Q: What does PBEsol give for MgZnSSe in P-4m2 (+3% biaxial strain in the (001) plane, other dimensions held)?
A: The static dielectric constant is 9.1.

Q: What does PBEsol give for Cu2GaInO16W4 in C2 (remark: doubtful)?
A: The static dielectric constant is 21.7.

Q: What does r²SCAN give for Al7P4SbAs2 in P1?
A: The static dielectric constant is 10.2.

Q: What does PBEsol give for KLiO in P4/nmm?
A: The static dielectric constant is 9.9.

Q: What does PBEsol give for Br5Cs2STa in I4mm?
A: The static dielectric constant is 7.4.

Q: What does PBEsol give for ILi2O6Y in R-3 (under 12 GPa)?
A: The static dielectric constant is 12.4.

Task: estimate the PBEsol result for enargite-type copper thiophosphate (+1.6% (001) biaxial strain) (remark: doubtful).
Answer: static dielectric constant 11.7

Task: estimate the PBEsol result for B2Cs6O5S in Pm.
Answer: static dielectric constant 6.0

Q: What does PBEsol give for AgBr4Li3 in I-42m?
A: The static dielectric constant is 5.2.

Q: What does r²SCAN give for potassium hexafluoroarsenate (KAsF6) in R-3 (under uniaxial strain of -3% in the [0001] direction)?
A: The static dielectric constant is 5.0.

Q: What does PBEsol give for LiLuC2O6 in R-3?
A: The static dielectric constant is 11.7.

Task: estimate the PBEsol+D3(BJ) result for cubic cadmium sulphide in F-43m ([001]–[110] shear strain: +6.75%) (remark: doubtful).
Answer: static dielectric constant 9.7
As measured, unstrained CdS (P63mc) has a static permittivity of 9.1.

Q: What does r²SCAN+D4 give for RbBeCl3 in Cmc21?
A: The static dielectric constant is 5.2.

Task: estimate the PBEsol result for KNb2O6Rb in R3m.
Answer: static dielectric constant 33.8

Q: What does r²SCAN give for ZrS2 in C2/m?
A: The static dielectric constant is 37.8.
In experiments on ZrS2 (P-3m1), the static permittivity is 34.5 (in the basal plane, infrared reflectivity).

Q: What does r²SCAN+D3(BJ)-ATM give for FHOZn in R3m (starting from the monoclinic Cm structure)?
A: The static dielectric constant is 6.8.

Task: estimate the PBEsol result for I4NaRb3 in Cmmm.
Answer: static dielectric constant 7.1

Q: What does PBEsol give for Au3Br3Cs3KRb2 in Cm?
A: The static dielectric constant is 6.2.

Q: What does PBEsol give for SrCa3O4 in Pm-3m (+2% biaxial strain in the (001) plane)?
A: The static dielectric constant is 27.0.

Task: estimate the PBEsol result for BeGeOs in I4mm.
Answer: static dielectric constant 38.6

Task: estimate the PBEsol result for CaO6Sc2Ti in R-3.
Answer: static dielectric constant 22.1

Q: What does r²SCAN give for BTO (BaTiO3) in R-3?
A: The static dielectric constant is 16.8.
Experimentally, BaTiO3 (P4mm) has a static permittivity of 1700 (poled ceramic).

Q: What does PBEsol give for ZnTiF6 in Fm-3m (+3% biaxial strain in the (001) plane, other dimensions held)?
A: The static dielectric constant is 13.1.

Task: estimate the PBEsol result for BeMgSe3Zn in P3m1.
Answer: static dielectric constant 8.8